Simulation summary

CCSD(T)//ωB97X-D3(BJ) predicts that the dipolar dissociation (DD) channel e⁻ + B(O)H → O⁻ + [BH]⁺ + e⁻ (gas phase) (remark: not checked against measurements) has a thermochemical threshold energy at 0 K of 17.83 eV. B2GP-PLYP-D3(BJ)//ωB97X-D3(BJ) predicts that the dissociation of an isolated SnClI3 molecule into SnI3 and Cl⁻ upon capture of a free electron (remark: not checked against measurements) has a thermochemical threshold energy at 0 K of -0.19 eV. ωB97M-V//ωB97X-D3(BJ) gives the gas-phase EI fragmentation pathway MoCl(NH2) + e⁻ → Mo(NH2) + Cl⁺ + 2e⁻ (remark: not checked against measurements; a structure keeps a stray imaginary mode) a thermochemical threshold energy at 0 K of 17.44 eV. r²SCAN-D4//ωB97X-D3(BJ) gives the gas-phase dissociative ionization e⁻ + GeEt → Ge⁺ + C2H5 + 2 e⁻ (remark: not checked against measurements) a thermochemical threshold energy at 0 K of 10.25 eV. B2GP-PLYP-D3(BJ)//ωB97X-D3(BJ) predicts that the dissociation of an isolated MoClBr3 molecule into MoBr3 and Cl⁻ upon capture of a free electron (remark: not checked against measurements) has a thermochemical threshold energy at 0 K of 0.08 eV. r²SCAN-D4//ωB97X-D3(BJ) gives the gas-phase dissociative ionization e⁻ + SnH3(NEt2) → SnH2(NEt2) + H⁺ + 2 e⁻ (remark: not checked against measurements) a thermochemical threshold energy at 0 K of 16.42 eV. B2GP-PLYP-D3(BJ)//ωB97X-D3(BJ) gives the gas-phase dissociative ionization e⁻ + TiCpH3 → TiH3 + Cp⁺ + 2 e⁻ (remark: not checked against measurements) a thermochemical threshold energy at 0 K of 12.34 eV. r²SCAN-D4//ωB97X-D3(BJ) predicts that the gas-phase dissociative electron attachment e⁻ + AlPhCl → AlCl⁻ + Ph (remark: not checked against measurements) has a thermochemical threshold energy at 0 K of 1.67 eV.